Formula	Space group	Theory	Result
Be3MgTe4	P-43m	SCAN+rVV10	volume 25.0 Å³ per atom
BaLaGa2O6 (barium lanthanum gallium oxide)	Fm-3m	DFT-HSE06	lowest optical phonon at the zone centre (negative if imaginary) -141.0 cm⁻¹